| formula | space group | method | computed VBM–CBM gap [eV] |
|---|---|---|---|
| ordered Mg0.5Cd0.5Se | I-42d | rev-vdW-DF2 | 1.43 |